Calculated properties

the gas-phase oxidative addition CoCp(CO) + H2O → CoHCp(OH)(CO); ωB97X-D3(BJ); Hirshfeld charge at the Co center of the product: 0.10 e